formula; case; functional; remark; result
glassy Ga2O3; "O atom (of a hydroxyl; neighbours Ga at 1.83 Å (which has 4 O), Ga at 1.94 Å (4 O); H at 1.006 Å; 1.01 Å from the defect) at interstitial H (charge +1; as a hydroxyl; nearest metals Ga at 2.3 Å, Ga at 2.4 Å, Ga at 2.4 Å, Ga at 2.5 Å and Ga at 2.9 Å), convolved with a 1 eV broadening function, energies calibrated on the observed peak of ZnO"; LAK with a full core hole on r2SCAN geometries; "not checked against measurements; a learned potential made the glass"; oxygen K-shell absorption cross-section σ at the spectrum's only peak 1.78 Mb
ferroelectric o-phase (Pca21) Hf0.5Zr0.5O2 (001) layer between two grounded Cu (111) contacts; 8 cation planes thick, ordered alloy, fcc Cu strained to fit the film, abrupt single-domain model, polarization counted from cubic fluorite, polarized from bottom to top, with one O moved from the film's outermost layer into the electrode at the top interface, one per 79 Å², neutral cell, planes counted from the interface that the polarization points away from; r2SCAN+rVV10; not checked against measurements; "DOS(E_F) of cation plane 7 0.0055 per eV per cation; DOS(E_F) of cation plane 8 0.11 per eV per cation"